Calculated properties

We ran DFT-r2SCAN on TiV2 (#227) (under uniaxial strain of +1.5% in the [111] direction) and found that its length of lattice vector a is 7.090 Å, its density is 5.584 g/cm^3, its average nearest-neighbor distance is 2.637 Å, its minimum distance from Ti to its nearest neighbors is 2.917 Å, its largest Ti–ligand distance in the first coordination shell is 3.135 Å and its average lateral strain is -0.829 %. When Sn2PtSe6 (P-3m1) (+1.2% uniaxial strain along [11-20]) is calculated with PBE+D3(BJ), the length of lattice vector a is 3.821 Å, the unit cell dimension c is 16.58 Å, the density is 7.124 g/cm^3, the average nearest-neighbor distance is 2.659 Å, the minimum distance from Sn to its nearest neighbors is 2.719 Å and the largest Sn–ligand distance in the first coordination shell is 2.735 Å. When ordered SrZr0.5Ti0.5O3 (#99) is calculated with DFT-PBEsol, the length of lattice vector a is 4.003 Å, the unit cell dimension c is 8.158 Å, the density is 5.213 g/cm^3 and the average nearest-neighbor distance is 2.100 Å. When CdS2Sn (#160) is calculated with rev-vdW-DF2, the length of lattice vector a is 4.072 Å, the unit cell dimension c is 23.26 Å, the density is 4.404 g/cm^3 and the average nearest-neighbor distance is 2.555 Å. We ran DFT-PBE on rutile HfO2 (under an applied pressure of 3 GPa) and found that its length of lattice vector a is 4.833 Å, its unit cell dimension c is 3.215 Å, its density is 9.309 g/cm^3, its average nearest-neighbor distance is 2.085 Å, its minimum distance from O to its nearest neighbors is 2.085 Å and its largest O–ligand distance in the first coordination shell is 2.088 Å. Experimentally, HfO2 (tetragonal, P42/nmc) at ambient pressure has a density of 10.01 g/cm³ (high-temperature phase). When Fe6Ga6Y (#71) is calculated with DFT-PBE, the length of lattice vector a is 5.028 Å, the lattice constant b is 8.510 Å and the unit cell dimension c is 8.657 Å. When InPPt2 (#31) (under uniaxial strain of +2% in the [001] direction) is calculated with DFT-PBEsol, the length of lattice vector a is 3.437 Å, the lattice constant b is 6.458 Å, the unit cell dimension c is 6.082 Å, the density is 13.19 g/cm^3, the average nearest-neighbor distance is 2.470 Å and the minimum distance from P to its nearest neighbors is 2.372 Å. When AsFSn2 (#31) (under an applied pressure of 0.5 GPa) is calculated with rev-vdW-DF2, the length of lattice vector a is 3.984 Å, the lattice constant b is 9.790 Å, the unit cell dimension c is 5.121 Å, the density is 5.510 g/cm^3, the average nearest-neighbor distance is 2.510 Å and the minimum distance from As to its nearest neighbors is 2.673 Å. When Ni2AuSn (Cmcm) (+1.2% uniaxial strain along [100]) is calculated with DFT-PBEsol, the length of lattice vector a is 6.139 Å, the lattice constant b is 8.729 Å, the unit cell dimension c is 4.260 Å, the density is 12.60 g/cm^3, the average nearest-neighbor distance is 2.585 Å and the minimum distance from Sn to its nearest neighbors is 2.577 Å. When PbSi3C2Ge2 (Cmm2) is calculated with DFT-r2SCAN, the length of lattice vector a is 6.348 Å, the lattice constant b is 7.907 Å, the unit cell dimension c is 5.372 Å, the density is 5.675 g/cm^3 and the average nearest-neighbor distance is 2.106 Å. We ran DFT-PBE on CuMg2Ni (#186) and found that its length of lattice vector a is 4.366 Å and its unit cell dimension c is 7.616 Å. We ran DFT-PBE on ClI5Rb2Sn (#107) (under an applied pressure of 2 GPa) and found that its length of lattice vector a is 8.016 Å, its unit cell dimension c is 10.76 Å, its density is 4.610 g/cm^3 and its average nearest-neighbor distance is 3.010 Å.